{"compound": "N_O near the a-HfO₂/a-InGa₃Zn₂O₈ interface", "system": "within non-crystalline InGa₃Zn₂O₈, 0.6 Å from interface no. 1", "method": "HISS", "remark": "one site in one model; shallow levels aren't counted; includes a wider rearrangement of the stack; a more oxidized form may be more stable", "most stable defect charge state with the Fermi energy at the amorphous InGa₃Zn₂O₈ valence-band edge [e]": 5, "equilibrium charge state at E_F = E_C in a-InGa₃Zn₂O₈ [e]": -1}